When the Pd_Co defect in B2 cobalt monosilicide (1/16 substitution) is calculated with WC, the electronic DOS in a window of about ±0.4 eV centered on the Fermi energy is 0.689 states/eV per atom, the spin polarization around the Fermi energy is -32.41 % and the largest single-site spin moment (m_max) is 0.503 μ_B.

When the O_i× defect in tetragonal V8Ni in I4/mmm, tetragonal (supercell size: 27 atoms) is calculated with DFT (PBEsol), the electronic DOS in a window of about ±0.4 eV centered on the Fermi energy is 1.030 states/eV per atom.

We ran DFT (r2SCAN) on O3-LiMoO2 and found that its electronic DOS in a window of about ±0.4 eV centered on the Fermi energy is 0.250 states/eV per atom.

We ran vdW-DF3-opt1 on tetragonal BaIn4Ga3 in P4/mmm, tetragonal and found that its electronic DOS in a window of about ±0.4 eV centered on the Fermi energy is 0.354 states/eV per atom.